r2SCAN on r2SCAN+rVV10 geometries run on α-cristobalite SiO2(101) with 4.9 single silanols per nm², C atom (in C12H33N4Ti; bonded to 2 H, N and C; C-N 1.49 Å, C-C 1.52 Å) of reacted Ti(NEtMe)4 (turned into C12H33N4Ti (with H from the slab, on O)), coverage 0.61 per nm² (remark: other products may be lower) finished: Bader atomic charge q(C) in the electronic ground state = 0.32 e, Bader atomic charge q(C) in the core-hole final state, hole charge counted = -0.74 e, Bader electrons gained by the adsorbate upon core-hole creation (overestimates the charge transfer) = 0.05
r2SCAN on r2SCAN+rVV10 geometries run on bare Ru(0001), C atom (in C14H16Ru; bonded to 3 H and C; one of 2 alike) of reacted Ru(EtCp)2 (split into C14H16Ru (on Ru) and 2 × H (on Ru)), coverage 0.99 per nm² (remark: other products may be lower) finished: Bader atomic charge q(C) in the electronic ground state = -0.02 e, spread of the C 1s initial-state shifts across like atoms (highest minus lowest) = 0.30 eV
r2SCAN on r2SCAN+rVV10 geometries run on hydroxylated monoclinic HfO2(-111), with 2.3 terminal OH and 2.3 bridging OH per nm², C atom (in C3H9HfNO; bonded to 3 H and C) of the adsorbed product of the step (O)2Hf(NEtMe)2* + H2O → (O)2Hf(NEtMe)(OH)* + HNEtMe (earlier: Hf(NEtMe)4 binds at O-H and loses NEtMe as HNEtMe, then the grafted group loses NEtMe as HNEtMe to another O-H), coverage 0.76 per nm² (remark: the product may have lower forms) finished: Bader atomic charge q(C) in the electronic ground state = -0.05 e, Bader atomic charge q(C) in the core-hole final state, hole charge counted = -1.14 e, Bader electrons gained by the adsorbate upon core-hole creation (overestimates the charge transfer) = 0.14